DFT results

r²SCAN on HSE06 geometries gives the (La(Al) + Ga(Al)) complex in alpha-Al2O3 (space group R-3c) (charge +2, spin 1, about C1 symmetry, nucleus: O with 4 Al at 1.87 to 2.24 Å and 1 O at 2.11 Å, 7.3 Å from the atom with the most spin) a ¹⁷O CQ of -7.82 MHz and a Voronoi spin population of the atom of 0.491 electrons.
r²SCAN on HSE06 geometries gives Sn on Hf's site next to interstitial N in monoclinic HfO2 (space group P21/c) (charge +2, spin 1/2, about C1 symmetry, nucleus: O with 1 N at 1.34 Å and 2 Hf at 2.19 to 2.26 Å, 1.34 Å from the atom with the most spin) a ¹⁷O CQ of -11.3 MHz and a Voronoi spin population of the atom of 0.149 electrons.
r²SCAN on HSE06 geometries predicts that the Pt(Zr) defect in monoclinic ZrO2 (charge -3, spin 1/2, about C1 symmetry, nucleus: O with 3 Zr at 2.10 to 2.19 Å and 1 Pt at 2.33 Å, 2.33 Å from the atom with the most spin) (remark: this charge is never the stable one) has a ¹⁷O CQ of -1.74 MHz and a Voronoi spin population of the atom of 0.149 electrons.